DFT results

According to HSE06 with spin–orbit coupling, electron transport in TaNiTe₅ (#63) has a Seebeck coefficient at 900 K (doping 1e+18 per cm³) of -4 μV/K, a Seebeck coefficient at 900 K (doping 1e+19 per cm³) of -4 μV/K, a Seebeck coefficient at 900 K (doping 1e+20 per cm³) of -4 μV/K and a Seebeck coefficient at 900 K (doping 1e+21 per cm³) of -4 μV/K.
According to r2SCAN with spin–orbit coupling, holes in AgSnSbS4 (Imma) (remark: The undoped crystal's own electrons and holes change the coefficient by 10 μV/K or more up to 10²⁰ per cm³ at 300 K, up to 10²⁰ at 600 K and up to 10²¹ at 900 K, and the second set's often at heavier doping and lower temperature too. Those values, of which some even have their sign reversed, hang on the gap, and on giving electrons and holes the same relaxation time. r2SCAN usually makes a gap too narrow. HSE06 gives these bands a gap of 0.43 eV) has a Seebeck coefficient at 900 K (doping 1e+18 per cm³) of -64 μV/K, a Seebeck coefficient at 900 K (doping 1e+19 per cm³) of -59 μV/K, a Seebeck coefficient at 900 K (doping 1e+20 per cm³) of 5 μV/K and a Seebeck coefficient at 900 K (doping 1e+21 per cm³) of 156 μV/K.
According to HSE06 with spin–orbit coupling, electron transport in BaIrP (#198) has a Seebeck coefficient at 900 K (doping 1e+18 per cm³) of 11 μV/K, a Seebeck coefficient at 900 K (doping 1e+19 per cm³) of 11 μV/K, a Seebeck coefficient at 900 K (doping 1e+20 per cm³) of 10 μV/K and a Seebeck coefficient at 900 K (doping 1e+21 per cm³) of 3 μV/K.
At the HSE06 with spin–orbit coupling level, electron transport in RbLiS (#129) shows a Seebeck coefficient at 900 K (doping 1e+18 per cm³) of -500 μV/K, a Seebeck coefficient at 900 K (doping 1e+19 per cm³) of -304 μV/K and a Seebeck coefficient at 900 K (doping 1e+20 per cm³) of -131 μV/K.
According to HSE06 with spin–orbit coupling, p-type carriers in RbAsO₂ (#57) has a Seebeck coefficient at 900 K (doping 1e+18 per cm³) of 839 μV/K, a Seebeck coefficient at 900 K (doping 1e+19 per cm³) of 641 μV/K, a Seebeck coefficient at 900 K (doping 1e+20 per cm³) of 442 μV/K and a Seebeck coefficient at 900 K (doping 1e+21 per cm³) of 244 μV/K.
At the r2SCAN with spin–orbit coupling level, electron transport in LaBiOSe₂ (#129) (remark: The undoped crystal's own electrons and holes change the coefficient by 10 μV/K or more up to 10¹⁹ per cm³ at 600 K and up to 10¹⁹ at 900 K, and the second set's often at heavier doping and lower temperature too. Those values hang on the gap, and on giving electrons and holes the same relaxation time. r2SCAN usually makes a gap too narrow. HSE06 gives these bands a gap of 0.44 eV) shows a Seebeck coefficient at 900 K (doping 1e+18 per cm³) of -130 μV/K, a Seebeck coefficient at 900 K (doping 1e+19 per cm³) of -177 μV/K, a Seebeck coefficient at 900 K (doping 1e+20 per cm³) of -158 μV/K and a Seebeck coefficient at 900 K (doping 1e+21 per cm³) of -69 μV/K.
According to HSE06 with spin–orbit coupling, electron transport in HfZrGe₂O₈ (#119) has a Seebeck coefficient at 900 K (doping 1e+18 per cm³) of -576 μV/K, a Seebeck coefficient at 900 K (doping 1e+19 per cm³) of -380 μV/K, a Seebeck coefficient at 900 K (doping 1e+20 per cm³) of -200 μV/K and a Seebeck coefficient at 900 K (doping 1e+21 per cm³) of -102 μV/K.
At the r2SCAN with spin–orbit coupling level, electrons in GaSiO3 (P-31m) shows a Seebeck coefficient at 900 K (doping 1e+18 per cm³) of -568 μV/K, a Seebeck coefficient at 900 K (doping 1e+19 per cm³) of -373 μV/K, a Seebeck coefficient at 900 K (doping 1e+20 per cm³) of -207 μV/K and a Seebeck coefficient at 900 K (doping 1e+21 per cm³) of -127 μV/K.